{"compound": "AlHfNbO6", "space_group": "P42nm", "system": "neutral niobium on the hafnium site (NbHf), 36-atom cell, from the pure elements", "method": "DFT (r2SCAN)", "remark": "doubtful: two programs disagree under PBEsol", "defect formation enthalpy ΔH_f [eV]": 2.78}
{"compound": "Ag2RhCl6", "space_group": "R-3", "method": "rVV10", "formation energy [eV atom⁻¹]": -0.69}
{"compound": "TaRu5Si4", "system": "(101) thin film, about 9 Å thick (on the ordered crystal's own axes), with Ir for the outermost Ru", "method": "DFT (r2SCAN)", "DOS near E_F (about ±0.2 eV) [states/eV per atom]": 0.315}
{"compound": "GeGaSbSe", "space_group": "P3m1", "system": "two-dimensional crystal, 1 layer", "method": "optB86b-vdW", "computed direct band gap [eV]": 0.552}
{"compound": "MgScPdNi", "space_group": "F-43m", "system": "neutral Pd vacancy, 32-atom cell, from the pure elements", "method": "DFT (r2SCAN)", "defect formation enthalpy ΔH_f [eV]": 1.83}
{"compound": "MgO", "space_group": "Fm-3m", "system": "Ga substituting for Mg, 12.5% Ga", "method": "DFT (PBEsol)", "remark": "doubtful", "total spin magnetic moment of the cell [μB]": 0.140, "largest on-site spin moment [μB]": 0.032}
{"compound": "Ni12AlAs3", "space_group": "P4/mmm", "system": "Co substituting for Ni (site 3 of 5), 4.17% Co", "method": "hybrid DFT (HSE06)", "DOS near E_F (about ±0.4 eV) [states/eV per atom]": 0.419}
{"compound": "ZrS", "space_group": "I41md", "system": "bismuth at the zirconium position (BiZr), 1 in 18", "method": "MS1", "remark": "doubtful: it includes the strain energy of another functional's geometry", "ΔE_sub [eV]": 4.66}
{"compound": "SrCaAg2As2", "space_group": "P-3m1", "system": "neutral silver on the arsenic site (AgAs), 24-atom cell, from the pure elements", "method": "r2SCAN+D4", "remark": "doubtful", "defect formation enthalpy ΔH_f [eV]": 2.57}
{"compound": "Ti3NbN", "space_group": "Pm-3m", "system": "neutral niobium self-interstitial (Nb_i), 35-atom cell, from the pure elements", "method": "DFT (r2SCAN)", "defect formation enthalpy ΔH_f [eV]": 5.02}
{"compound": "IrTe5 (010) surface", "space_group": "C2/m", "system": "10.2 Å film", "method": "DFT (r2SCAN)", "mean nearest-neighbour distance [angstrom]": 2.669, "film thickness measured between the outermost atomic centers [angstrom]": 8.394, "min. internuclear distance [angstrom]": 2.506}
{"compound": "MgTaN2 (101) surface", "space_group": "I41/amd", "system": "7.7 Å film", "method": "DFT (PBEsol)", "DOS near E_F (about ±0.2 eV) [states/eV per atom]": 0.164}
{"compound": "GaAl4AsSb4 (11-20) surface", "space_group": "R3m", "system": "4.3 Å film", "method": "vdW-DF-cx", "computed direct band gap [eV]": 1.640}
{"compound": "Pd8Cu3", "space_group": "C2/m", "method": "DFT (r2SCAN)", "DOS near E_F (about ±0.4 eV) [states/eV per atom]": 1.161}
{"compound": "KAsF6", "space_group": "C2/m", "method": "HSE12", "computed energy gap [eV]": 9.01}
{"compound": "Zr2Ti2GeSi", "space_group": "P4mm", "system": "gallium at the silicon position (GaSi), 1 in 4", "method": "SOGGA", "ΔE_sub [eV]": 1.15}